Calculated properties

Formula  Symmetry  Functional  Elastic constant C44 [GPa]  Poisson's ratio (Hill average)  Vickers hardness (empirical estimate) [GPa]  Longitudinal speed of sound in a polycrystal [km/s]  Transverse speed of sound in a polycrystal [km/s]  Elastic Debye temperature [K]
C$_{2}$GeSi$_{7}$  R3m  PET-OMAD-S (machine-learned potential)  52.23  0.272  8.549  7.690  4.302  566.8